DFT results

With r2SCAN+rVV10, we obtain for a wurtzite ZnO (11-20) slab model (space group P63mc, 3 cation layers, no substrate) (before adsorption) (remark: not checked against measurements; the k-mesh can miss a band edge) an ionization energy averaged over both surfaces of 6.14 eV, an electron affinity averaged over both surfaces of 4.19 eV and a computed bandgap energy (counting any surface states) of 1.95 eV.

With r2SCAN+rVV10, we obtain for a free-standing (111) film of 5 cation layers cut from non-polar orthorhombic (Pbcn) ZrO2 (indexed on a 5.0 × 5.6 × 5.2 Å cell, with 2 × (O replaced by 2 F) on each face per 48 Å² cell) (remark: not checked against measurements; the Pbcn crystal isn't quite a minimum; the k-mesh can miss a band edge) an ionization energy averaged over both surfaces of 8.97 eV, an electron affinity averaged over both surfaces of 3.95 eV and a computed bandgap energy (counting any surface states) of 5.02 eV.

Calculations on a free-standing (010) slab of antipolar orthorhombic (Pbca) HfO2 with 8 cation layers (indices in the a, b, c = 10.0, 5.2, 5.0 Å setting, adsorbate-free) with r2SCAN+rVV10 (remark: the same calculation in HSE06 missed its lab check; the k-mesh can miss a band edge) yield a mean bulk-based ionization potential (IP) of the top and bottom surfaces of 9.30 eV.

Calculations on a free-standing (100) film of 6 cation layers cut from antipolar orthorhombic (Pbca) Hf0.5Zr0.5O2 (indexed on a 10.0 × 5.2 × 5.1 Å cell, Hf and Zr in alternate planes, 1×2 cell, bare) with one-shot HSE06 on r2SCAN+rVV10 orbitals and geometries (remark: this method missed its lab check; the k-mesh can miss a band edge) yield a mean bulk-based ionization potential (IP) of the top and bottom surfaces of 8.60 eV.